Simulation summary

Task: estimate the PBE result for AgIn [P4/mmm] (using the CuIn cell parameters).
Answer: mean distance to the nearest neighbour 2.868 Å and mean distance from the Ag site to its 12 nearest neighbours 2.953 Å

Task: estimate the PBEsol result for Ga4Al2N3P3 [Cm] ((100) biaxial strain, ε∥ = -4.5%, ε⊥ = 0).
Answer: mean distance to the nearest neighbour 2.011 Å, shortest distance from Ga to its first shell of neighbours 1.941 Å and longest distance from Ga to its first shell of neighbours 2.296 Å

Q: What does r2SCAN give for Cu5NiSn2 [Amm2] (-3% biaxial strain in the (010) plane, other dimensions held)?
A: The mean distance to the nearest neighbour is 2.543 Å, the shortest distance from Cu to its first shell of neighbours is 2.510 Å and the longest distance from Cu to its first shell of neighbours is 2.876 Å.

Q: What does PBEsol give for Ni2InSb [Pmn2_1] (uniaxial ε_[010] = -3%, ε⊥ = 0)?
A: The mean distance to the nearest neighbour is 2.536 Å, the shortest distance from Sb to its first shell of neighbours is 2.488 Å and the longest distance from Sb to its first shell of neighbours is 2.598 Å.

Task: estimate the r2SCAN result for CsTaS3 [P6_3mc] (using the CsTaSe3 cell parameters).
Answer: mean distance to the nearest neighbour 2.619 Å and mean distance from the S site to its 2 nearest neighbours 2.511 Å

Task: estimate the PBEsol result for Ti4Al2CN [P-3m1] (using the Zr4Al2CN cell parameters).
Answer: mean distance to the nearest neighbour 2.409 Å and mean distance from the Ti site to its 3 nearest neighbours 2.175 Å

Task: estimate the PBEsol result for ordered Ga0.5Al0.5P [R3m] ((0001) biaxial strain, ε∥ = -3.6%, ε⊥ = 0).
Answer: mean distance to the nearest neighbour 2.300 Å, shortest distance from Ga to its first shell of neighbours 2.295 Å and longest distance from Ga to its first shell of neighbours 2.318 Å

Task: estimate the PBEsol result for W2MoO9 [Cmmm] (uniaxial ε_[010] = +2.4%, ε⊥ = 0).
Answer: mean distance to the nearest neighbour 1.910 Å, shortest distance from W to its first shell of neighbours 1.901 Å and longest distance from W to its first shell of neighbours 1.933 Å